First-principles data

With PBEsol+D3, we obtain for ordered RbMg₀.₅Zn₀.₅AuTe₂ [C222, orthorhombic] (remark: doubtful: it includes the strain energy of another functional's geometry) a ΔH_mix relative to RbMgAuTe₂ (Cmme) and RbZnAuTe₂ (Cmme) of -0.459 meV atom⁻¹.